DFT results

Q: What does r2SCAN+rVV10 give for monoclinic USb2O6 (C2/m)?
A: The monolayer thickness between outermost atomic centers is 3.19 angstrom, the bulk interlayer spacing is 4.90 angstrom and the distance of closest approach between atoms of different layers is 2.89 angstrom.